Q: What does GGA-PBE give for the (100) surface of CrPAs [C2/m] (14.6 Å film) (remark: doubtful: it includes the strain energy of another functional's geometry)?
A: The surface energy σ is 1.22 J m⁻².